Calculations on TiGe<sub>2</sub>O<sub>6</sub> (space group #15) with r2SCAN yield a r2SCAN gap without the coupling of 3.81 eV.
Calculations on Ag2SiF7 (space group C2/c) with r²SCAN+rVV10 yield an elastic constant (C11) of 135 GPa, an elastic constant (C12) of 50.5 GPa, an elastic constant (C13) of 18.1 GPa, an elastic constant (C22) of 78.4 GPa, an elastic constant (C23) of 33.1 GPa and an elastic constant (C33) of 108 GPa.
With r2SCAN, we obtain for La<sub>3</sub>Pd<sub>2</sub>Au<sub>9</sub> (space group #71) a colour CIELAB (L*) of 75, a colour CIELAB (a*) of 1, a colour CIELAB (b*) of 2 and a colour CIELAB (C*) of 2.
With r2SCAN, we obtain for CoRhIrPt (space group #99) an electrons per atom (filled shells, Co 3d) of 7.6, a band centre from the Fermi level (filled shells, Co 3d) of -2.71 eV, an electrons per atom (filled shells, Rh 4d) of 8.2, a band centre from the Fermi level (filled shells, Rh 4d) of -3.09 eV, an electrons per atom (filled shells, Ir 5d) of 7.9 and a band centre from the Fermi level (filled shells, Ir 5d) of -3.72 eV.
Calculations on V<sub>6</sub>Mo (space group #12) with r2SCAN yield a mean Bader basin volume (V) of 12.7 Å³ and a mean Bader basin volume (Mo) of 19.3 Å³.
Calculations on C4H4Mn3O10P2 (space group P-1) with r²SCAN+U+rVV10 shifted to the HSE06 gap yield a refractive index at 589 nm (at 27° from b) of 1.67, a refractive index at 589 nm (at 22° from a) of 1.74 and a refractive index at 589 nm (at 24° from c) of 1.75.
With r2SCAN, we obtain for La<sub>3</sub>Mg<sub>2</sub>Ag<sub>3</sub>In (space group #38) a formation energy of -0.36 eV/atom.
Calculations on C<sub>10</sub>H<sub>12</sub>FeN<sub>6</sub>O<sub>2</sub>PdS<sub>4</sub> (space group #2) with r²SCAN+rVV10 yield a hole density of states mass of 2.5 m_e, an effective density of valence states at 300 K of 1e+20 per cm³ and a distance to the next valence band of its spin of 1.30 eV.